DFT results

With LC-ωPBE-D3(BJ)/SMD//B3LYP-D4, we obtain for the oxidation reaction between H2SO5(aq) and the silicon-carbon bond of Si(OSiH3)(OH)2-CH3 (cluster representation of a low-permittivity organosilicate) (+3 explicit H2O, [preassociated etchant] = 1 M, stepwise oxidation) (remark: this method missed its lab check; the change with temperature is unreliable) a log10 of the per-bond transition state theory rate in s⁻¹ at 80 °C with 1 M preformed etchant complex of -14.5 and a log10 of the per-bond transition state theory rate in s⁻¹ at 130 °C with 1 M preformed etchant complex of -12.3.